- ScTaPt2Ga2 in Pmc21, neutral Ga-on-Sc antisite, 24-atom cell: PBEsol density of states within about 0.4 eV of the Fermi level 0.592 states/eV per atom
- SrMn₂P₂ in P3̄m1, #164, (112̄0) slab, film thickness 5.7 Å: PBEsol magnetic moment 0.96 μB/atom
- Ta2Si3C5 in R3m: PET-OMAD-S (machine-learned potential) formation energy 0.01 eV/atom
- PtPdNi₂ in Pmmm, #47, neutral Pd on the Pt site, supercell of 32 atoms: PBE mean outward shift of the defect site's first shell of neighbours 0.004 Å, largest shift of a host atom 0.018 Å